Calculated properties

Rh(001)/Pca2_1-Hf0.5Zr0.5O2(001)/Rh(001) junction in short circuit, monodomain ordered-alloy ferroelectric 8 cation layers thick, fcc Rh constrained to its in-plane lattice, abrupt interfaces, polarization with respect to Fm-3m fluorite by TASK on r2SCAN+rVV10 geometries (remark: the same calculation in HSE06 missed its lab check; the electrode is strained by up to 6.2%; an electrode reconstructed) -> electron Schottky barrier height with polarization pointing away from the interface 2.54 eV, electron SBH at the interface on the head side of the polarization vector 3.27 eV, Φp (P pointing away from the interface) 2.80 eV, Φp (P pointing toward the interface) 2.07 eV
amorphous-phase HfO2, θ(F) = 6.7 nm⁻², ligand transfer F* + B(CH3)3 → CH3* + BF(CH3)2, which hands CH3 to a top Hf atom (originally bonded to 5 F and 1 O), 1.19 nm² surface cell by ωB97M-V//r2SCAN+rVV10 (remark: r2SCAN+rVV10 missed its lab check on barriers; a lower path may exist; one patch of a glass that a learned potential made; the surface is metastable, as it has a lower form) -> energy barrier from the adsorbed state 0.97 eV, saddle-point energy relative to the separated reactants 0.29 eV, barrier for the reverse step, starting from the adsorbed products 0.15 eV, highest overall barrier between any state and a later state, with the desorption step counted 1.35 eV